r2SCAN ΔSCF on r2SCAN+rVV10 geometries predicts that a surface Al atom (bonded to 3 O, and to O of the adsorbate; 0.2 Å above the adsorbate-free surface's top heavy atom) beside intact adsorbed acetylacetone (enol) on clean α-Al2O3(0001) surface (surface coverage 0.73 nm⁻²) (remark: at best metastable, as a reacted form is lower) has a ΔBE(Al 2p3/2) vs. the substrate peak of 0.42 eV, an initial-state Al 2p3/2 chemical shift referenced to the substrate signal of 0.04 eV and a final-state contribution to the Al 2p3/2 core-level shift relative to the substrate peak of 0.38 eV.
r2SCAN ΔSCF on r2SCAN+rVV10 geometries gives a surface Al atom (bonded to 6 Ru and Al, and to O of the adsorbate; 0.1 Å above the adsorbate-free surface's top heavy atom) beside reacted NO (split into N (on Al and Ru) and O (on Al and Ru)) on bare RuAl(110) (coverage 1.00 per nm²) (remark: its lab check passed, but had no case like this; other products may be lower) a ΔBE(Al 2p3/2) vs. the substrate peak of 0.48 eV, an initial-state Al 2p3/2 chemical shift referenced to the substrate signal of 0.52 eV and a final-state contribution to the Al 2p3/2 core-level shift relative to the substrate peak of -0.04 eV.
RPBE ΔSCF on r2SCAN+rVV10 geometries predicts that a surface Al atom (bonded to 6 Ni and 2 Al, and to 2 O of the adsorbate; 0.3 Å above the adsorbate-free surface's top heavy atom) beside reacted O3 (split into 3 × O (on Al and Ni)) on bare NiAl (110) substrate (surface coverage 1.08 nm⁻²) (remark: its lab check passed, but had no case like this; other products may be lower) has a ΔBE(Al 2p3/2) vs. the substrate peak of 0.61 eV.
r2SCAN ΔSCF on r2SCAN+rVV10 geometries gives an Al atom (bonded to 3 C, and to N of the surface) of intact adsorbed AlMe3 on NH2/NH3-terminated AlN(0001) (3:1, one adsorbate on each top Al atom) (surface coverage 1.00 nm⁻²) (remark: its lab check passed, but had no case like this; the slab has an unscreened polarization field; the slab's own field lowers the top's lines by roughly 0.55 eV against the substrate's) a ΔBE(Al 2p3/2) vs. the substrate peak of -1.15 eV and an initial-state Al 2p3/2 chemical shift referenced to the substrate signal of -1.58 eV.